With r²SCAN+rVV10, we obtain for rock-salt SrTe [Fm3̄m] a magnetic moment of 0.00 μB/atom. Calculations on ScZr2HgB5 [P-3m1] with r2SCAN meta-GGA yield a magnetic moment of 0.00 μB/atom. Calculations on Al₂ZrTe₄ [R3m] with rev-vdW-DF2 yield a magnetic moment of 0.00 μB/atom. With r2SCAN meta-GGA, we obtain for CsSrI₃ [Cmcm] a magnetic moment of 0.00 μB/atom. With r2SCAN meta-GGA, we obtain for L12 NiPd₃ a magnetic moment of 0.51 μB/atom. Calculations on Hf2TaSi2 [P4/mbm] with r2SCAN meta-GGA yield a magnetic moment of 0.00 μB/atom. Calculations on CuMo₂O₆ [P1̄] with r²SCAN+U yield a magnetic moment of 0.00 μB/atom. Calculations on Ca₄Se₃S [Pm3̄m] with r²SCAN+rVV10 yield a magnetic moment of 0.00 μB/atom. With HSE06 hybrid DFT, we obtain for Bi7CuIn4Ta3ReO28 [P1] a magnetic moment of 0.00 μB/atom. With r2SCAN meta-GGA, we obtain for BaBe(PO₄)F [P2₁/c] a magnetic moment of 0.00 μB/atom. With r2SCAN meta-GGA, we obtain for Y₅PdGe₂ [Cmcm] a magnetic moment of 0.00 μB/atom. With r²SCAN+U+rVV10, we obtain for Na3Cu(NO3)4 [R-3] a magnetic moment of 0.00 μB/atom. Calculations on HgW7F48 [Pm] with r²SCAN+rVV10 yield a magnetic moment of 0.00 μB/atom. With r²SCAN+rVV10, we obtain for BaAuInS₃ [Cmcm] a magnetic moment of 0.00 μB/atom. Calculations on Cu₉Nb₈O₂₄ [C2/m] with r2SCAN meta-GGA (remark: the magnetic order is undecided) yield a magnetic moment of 0.02 μB/atom. With r²SCAN+rVV10, we obtain for NaSr₄GaAs₂Te₃ [Cccm] a magnetic moment of 0.00 μB/atom. Calculations on Y₂Hf₂O₇ pyrochlore with DFT (PBEsol) yield a magnetic moment of 0.00 μB/atom. With r2SCAN meta-GGA, we obtain for CuB2O4 [I-42d] (remark: the magnetic order is undecided) a magnetic moment of 0.10 μB/atom. With r²SCAN+U+rVV10, we obtain for Ni₆Mo₂As₂O₁₇ [R32] (remark: the magnetic order is undecided) a magnetic moment of 0.15 μB/atom. Calculations on HfGe₇O₁₆ [Fmmm] with r2SCAN meta-GGA yield a magnetic moment of 0.00 μB/atom. With r2SCAN meta-GGA, we obtain for Sc2CuAs [Pmmn] a magnetic moment of 0.00 μB/atom. Calculations on Rb₄TiSiAs₄ [I222] with r²SCAN+rVV10 yield a magnetic moment of 0.00 μB/atom. Calculations on MoTeO₆ [P2₁/c] with r2SCAN meta-GGA yield a magnetic moment of 0.00 μB/atom. Calculations on LiBe2GaS4 [I-4] with HSE06 hybrid DFT yield a magnetic moment of 0.00 μB/atom.